DFT results

CrFe2Co in P4/mmm by r²SCAN -> Co-site V_zz 1.31 ×10²¹ V/m², EFG asymmetry parameter η at the Co site 0.00, magnitude of C_Q(Co) 13.3 MHz, highest Co NQR frequency 2.85 MHz
CrF5Mg in P212121 by r²SCAN+U -> Mg-site V_zz -0.47 ×10²¹ V/m², EFG asymmetry parameter η at the Mg site 0.20, magnitude of C_Q(Mg) 2.26 MHz, highest Mg NQR frequency 0.673 MHz, Cr-site V_zz -1.70 ×10²¹ V/m², EFG asymmetry parameter η at the Cr site 0.25
MoS2Se2Te2W2 in P3m1 by r²SCAN+rVV10 -> Mo-site V_zz -7.35 ×10²¹ V/m², EFG asymmetry parameter η at the Mo site 0.00, magnitude of C_Q(Mo) 3.91 MHz, highest Mo NQR frequency 1.17 MHz
FeHLiO7P2 in P-1 by r²SCAN+U -> H-site V_zz 2.28 ×10²¹ V/m², EFG asymmetry parameter η at the H site 0.15, magnitude of C_Q(H) 0.157 MHz, highest H NQR frequency 0.124 MHz
C6H14N2 in P21/c by r²SCAN+rVV10 -> N-site V_zz -10.8 ×10²¹ V/m², EFG asymmetry parameter η at the N site 0.02, magnitude of C_Q(N) 5.34 MHz, highest N NQR frequency 4.03 MHz
Pd3AuIn in Cmcm by r²SCAN -> In-site V_zz -7.53 ×10²¹ V/m², EFG asymmetry parameter η at the In site 0.11, magnitude of C_Q(In) 141 MHz, highest In NQR frequency 23.4 MHz
Co3Hf2V in R-3m by r²SCAN -> Hf-site V_zz 10.4 ×10²¹ V/m², EFG asymmetry parameter η at the Hf site 0.00, magnitude of C_Q(Hf) 846 MHz, highest Hf NQR frequency 181 MHz, V-site V_zz 0.11 ×10²¹ V/m², EFG asymmetry parameter η at the V site 0.00
Ge4Pd6Sr in P-6m2 by r²SCAN -> Sr-site V_zz -1.60 ×10²¹ V/m², EFG asymmetry parameter η at the Sr site 0.00, magnitude of C_Q(Sr) 11.8 MHz, highest Sr NQR frequency 1.97 MHz
Br5PbRbTl2 in Immm by r²SCAN+rVV10 -> Pb-site V_zz 4.82 ×10²¹ V/m², EFG asymmetry parameter η at the Pb site 0.48
Pt3RhSr2 in R-3m by r²SCAN -> Sr-site V_zz -0.05 ×10²¹ V/m², EFG asymmetry parameter η at the Sr site 0.00, magnitude of C_Q(Sr) 0.390 MHz, highest Sr NQR frequency 0.065 MHz, Rh-site V_zz -6.27 ×10²¹ V/m², EFG asymmetry parameter η at the Rh site 0.00
TiTaC in C2/m by r²SCAN -> Ti-site V_zz 1.52 ×10²¹ V/m², EFG asymmetry parameter η at the Ti site 0.06, magnitude of C_Q(Ti) 9.09 MHz, highest Ti NQR frequency 1.95 MHz, Ta-site V_zz 10.3 ×10²¹ V/m², EFG asymmetry parameter η at the Ta site 0.36
O3PSTl3 in P63 by r²SCAN+rVV10 -> Tl-site V_zz -17.5 ×10²¹ V/m², EFG asymmetry parameter η at the Tl site 0.09, P-site V_zz 2.90 ×10²¹ V/m², EFG asymmetry parameter η at the P site 0.00, O-site V_zz 7.26 ×10²¹ V/m², EFG asymmetry parameter η at the O site 0.54
AlLaNNi in P4/nmm by r²SCAN -> N-site V_zz -0.83 ×10²¹ V/m², EFG asymmetry parameter η at the N site 0.00, magnitude of C_Q(N) 0.410 MHz, highest N NQR frequency 0.307 MHz
BaRh2B2 in I4/mmm by r²SCAN -> B-site V_zz 1.03 ×10²¹ V/m², EFG asymmetry parameter η at the B site 0.00, magnitude of C_Q(B) 1.01 MHz, highest B NQR frequency 0.505 MHz
Cl6MoRb2 in R-3m by r²SCAN+U+rVV10 -> Rb-site V_zz 0.58 ×10²¹ V/m², EFG asymmetry parameter η at the Rb site 0.00, magnitude of C_Q(Rb) 1.88 MHz, highest Rb NQR frequency 0.942 MHz, Mo-site V_zz 15.8 ×10²¹ V/m², EFG asymmetry parameter η at the Mo site 0.00
BaIn2Sr in Pmm2 by r²SCAN -> Ba-site V_zz 2.08 ×10²¹ V/m², EFG asymmetry parameter η at the Ba site 0.37, magnitude of C_Q(Ba) 11.8 MHz, highest Ba NQR frequency 6.05 MHz, Sr-site V_zz -1.65 ×10²¹ V/m², EFG asymmetry parameter η at the Sr site 0.28
Cd2MgO3 in Cmc21 by r²SCAN -> Mg-site V_zz 0.158 ×10²¹ V/m², EFG asymmetry parameter η at the Mg site 0.36, magnitude of C_Q(Mg) 0.758 MHz, highest Mg NQR frequency 0.222 MHz, Cd-site V_zz 3.87 ×10²¹ V/m², EFG asymmetry parameter η at the Cd site 0.17
YMg2Rh4Sn in R-3m by r²SCAN -> Y-site V_zz 0.50 ×10²¹ V/m², EFG asymmetry parameter η at the Y site 0.00, Mg-site V_zz 0.06 ×10²¹ V/m², EFG asymmetry parameter η at the Mg site 0.00, magnitude of C_Q(Mg) 0.305 MHz, highest Mg NQR frequency 0.091 MHz
Zn2Cr5(PO4)6 in P-1 by r²SCAN+U -> Zn-site V_zz 7.73 ×10²¹ V/m², EFG asymmetry parameter η at the Zn site 0.60, magnitude of C_Q(Zn) 22.8 MHz, highest Zn NQR frequency 6.45 MHz
AlAu2BaSe4 in I222 by r²SCAN+rVV10 -> Ba-site V_zz 1.47 ×10²¹ V/m², EFG asymmetry parameter η at the Ba site 0.92, magnitude of C_Q(Ba) 8.38 MHz, highest Ba NQR frequency 4.74 MHz, Al-site V_zz 0.27 ×10²¹ V/m², EFG asymmetry parameter η at the Al site 0.77
Sr4YIn5 in P4/mmm by r²SCAN -> Y-site V_zz 4.73 ×10²¹ V/m², EFG asymmetry parameter η at the Y site 0.00
Ho2Pd2In in P4/mbm by r²SCAN -> Pd-site V_zz 12.2 ×10²¹ V/m², EFG asymmetry parameter η at the Pd site 0.27, magnitude of C_Q(Pd) 195 MHz, highest Pd NQR frequency 57.6 MHz, In-site V_zz 9.25 ×10²¹ V/m², EFG asymmetry parameter η at the In site 0.00
AlCeNi in P-62m by r²SCAN -> Al-site V_zz -0.59 ×10²¹ V/m², EFG asymmetry parameter η at the Al site 0.33, magnitude of C_Q(Al) 2.09 MHz, highest Al NQR frequency 0.614 MHz
NiS3SnTi in P21/m by r²SCAN -> Ni-site V_zz 1.74 ×10²¹ V/m², EFG asymmetry parameter η at the Ni site 0.16, magnitude of C_Q(Ni) 6.83 MHz, highest Ni NQR frequency 3.43 MHz, Ti-site V_zz -1.90 ×10²¹ V/m², EFG asymmetry parameter η at the Ti site 0.35
C2Sc3Te2Zr in P3m1 by r²SCAN -> Zr-site V_zz 2.37 ×10²¹ V/m², EFG asymmetry parameter η at the Zr site 0.00, magnitude of C_Q(Zr) 10.1 MHz, highest Zr NQR frequency 3.02 MHz
InNScTi2 in P4/mmm by r²SCAN -> N-site V_zz 1.16 ×10²¹ V/m², EFG asymmetry parameter η at the N site 0.00, magnitude of C_Q(N) 0.572 MHz, highest N NQR frequency 0.429 MHz
C2LiLuO6 in R-3 by r²SCAN -> Li-site V_zz -0.043 ×10²¹ V/m², EFG asymmetry parameter η at the Li site 0.00, magnitude of C_Q(Li) 0.042 MHz, highest Li NQR frequency 0.021 MHz, Lu-site V_zz -8.37 ×10²¹ V/m², EFG asymmetry parameter η at the Lu site 0.00
Na3Eu3Bi2Sb in P-62m by r²SCAN+rVV10 -> Sb-site V_zz -7.28 ×10²¹ V/m², EFG asymmetry parameter η at the Sb site 0.00, magnitude of C_Q(Sb) 95.6 MHz, highest Sb NQR frequency 28.7 MHz
CaK4O12Pu3 in Im-3m by r²SCAN+U -> K-site V_zz 1.16 ×10²¹ V/m², EFG asymmetry parameter η at the K site 0.49, magnitude of C_Q(K) 1.70 MHz, highest K NQR frequency 0.881 MHz, Ca-site V_zz -0.036 ×10²¹ V/m², EFG asymmetry parameter η at the Ca site 0.00
DyNi4P2 in P42/mnm by r²SCAN -> Ni-site V_zz -1.59 ×10²¹ V/m², EFG asymmetry parameter η at the Ni site 0.22, magnitude of C_Q(Ni) 6.23 MHz, highest Ni NQR frequency 3.14 MHz, P-site V_zz 2.54 ×10²¹ V/m², EFG asymmetry parameter η at the P site 0.74
BiBr6CaRb in P312 by r²SCAN+rVV10 -> Rb-site V_zz -0.128 ×10²¹ V/m², EFG asymmetry parameter η at the Rb site 0.00, magnitude of C_Q(Rb) 0.413 MHz, highest Rb NQR frequency 0.207 MHz, Ca-site V_zz 0.068 ×10²¹ V/m², EFG asymmetry parameter η at the Ca site 0.00
GaMgS4Sn in Imma by r²SCAN -> Mg-site V_zz 0.43 ×10²¹ V/m², EFG asymmetry parameter η at the Mg site 0.01, magnitude of C_Q(Mg) 2.06 MHz, highest Mg NQR frequency 0.617 MHz, Ga-site V_zz 3.17 ×10²¹ V/m², EFG asymmetry parameter η at the Ga site 0.71